Calculated properties

OsFeSb3As in Pm, No. 6, +1.5% [010] uniaxial strain / PBEsol / density of states within about 0.2 eV of the Fermi level 0.376 states/eV per atom / energy relative to the unstrained cell 2.656 meV/atom / uniaxial stress, positive in tension 2.712 GPa
Pb2HfZrO6 in P4/mmm, No. 123 / PBE (remark: doubtful) / hole mass (harmonic mean over directions) 1.651 m_e
Fe4Co in R-3m / LDA (remark: doubtful) / density of states within about 0.2 eV of the Fermi level 1.621 states/eV per atom
PtNi2Fe3 in P3m1, No. 156 / r²SCAN / net moment 1.76 μB/atom
CaMnPb2 in I4/mmm, No. 139 / PET-OMat-S (machine-learned potential) (remark: not the ground state; without LO-TO splitting) / top optical phonon 173 cm-1
AgAlTe2 in P-3m1, No. 164, (0001) in-plane biaxial strain of -1.5% / PBE / lowest optical phonon at the zone centre (negative if imaginary) 45.30 cm⁻¹
TiCo in Pm-3m, No. 221, (001) in-plane biaxial strain of -4.5% / PBEsol (remark: doubtful) / density of states within about 0.2 eV of the Fermi level 1.287 states/eV per atom / mean Fermi velocity 2.956 10⁵ m/s / energy relative to the unstrained cell 20.49 meV/atom / mean in-plane stress, positive in tension -4.899 GPa
Ca2ZnO2Cl2 in I4/mmm, No. 139 / SevenNet-0 (machine-learned potential) / shear modulus (Hill average) 31.68 GPa / Young's modulus (Hill average) 81.34 GPa / elastic constant C11 142.0 GPa / elastic constant C12 84.14 GPa / elastic constant C13 33.87 GPa / elastic constant C33 59.86 GPa
W2N in I41/amd / PBEsol / density of states within about 0.2 eV of the Fermi level 0.593 states/eV per atom
HfS2, sheet / r²SCAN / lattice constant a 3.649 Å / mean distance to the nearest neighbour 2.548 Å / height between the outermost atoms 2.866 Å
Zr5SiN8 in I-4, No. 82 / r²SCAN / calculated smallest direct gap 1.905 eV
Ga3NAs2 in I-4m2, No. 119 / PBE (remark: doubtful) / shear modulus (Hill average) 45.85 GPa / Young's modulus (Hill average) 115.4 GPa / elastic constant C11 149.7 GPa / elastic constant C12 38.82 GPa / elastic constant C13 55.61 GPa / elastic constant C33 118.3 GPa
ZrTiSi4 in F222, No. 22 / PBE / lattice constant a 4.966 Å / lattice constant b 8.493 Å / lattice constant c 8.810 Å / density 4.494 g/cm³ / mean distance to the nearest neighbour 2.609 Å
wurtzite GaN in P6_3mc, No. 186, pressure: 5 GPa / PBE / lattice constant a 3.190 Å / lattice constant c 5.196 Å / density 6.074 g/cm³ / mean distance to the nearest neighbour 1.950 Å / shortest distance from N to its first shell of neighbours 1.950 Å / longest distance from N to its first shell of neighbours 1.957 Å; vs measured: GaN (hexagonal, P63mc) at ambient pressure: a = 3.19, c = 5.19 Å; GaN (wurtzite, P63mc) at ambient pressure: density = 6.1 g/cm³ (300 K)
orthorhombic GeS / rVV10 / shear modulus (Hill average) 19.13 GPa / Young's modulus (Hill average) 47.53 GPa / Poisson's ratio (Hill average) 0.242
antifluorite K2Te, shear strain of +6.75% between the [001] and [110] directions / WC / mean electron mass 0.29 m_e
In3GaN4 in Pm, No. 6 / PBE / lowest optical phonon at the zone centre (negative if imaginary) 85.76 cm⁻¹
GaY5N6 in Amm2, No. 38 / r²SCAN / calculated smallest direct gap 1.056 eV
MgZnSSe in P3m1, No. 156 / PBE0@PBE / calculated smallest direct gap 3.658 eV
Sn3Ge3N8 in R3, No. 146 / PBEsol / calculated band gap 0.67 eV
TiTaNbN3 in Pmm2, No. 25, -2% [001] uniaxial strain / PBEsol / density of states within about 0.4 eV of the Fermi level 0.429 states/eV per atom / energy relative to the unstrained cell 6.230 meV/atom / uniaxial stress, positive in tension -9.593 GPa
PbAl2SnO6 in P-3m1, on the lattice of PbAl2GeO6 / PBE+D3(BJ) / density of states within about 0.2 eV of the Fermi level 0.095 states/eV per atom
GeSi3 in R3m, No. 160, (0001) in-plane biaxial strain of +2% / GW (G₀W₀@PBE) / calculated band gap 0.88 eV
MnP-type FeP in Pnma / PBE (remark: doubtful) / density of states within about 0.2 eV of the Fermi level 0.245 states/eV per atom